Calculated properties

Within r2SCAN, ordered In₀.₈₇₅Ga₀.₁₂₅Sb₀.₆₂₅As₀.₃₇₅ (space group P3m1, no. 156) (at 4 GPa) is found to have a mean atomic volume of 29.8 A^3/atom.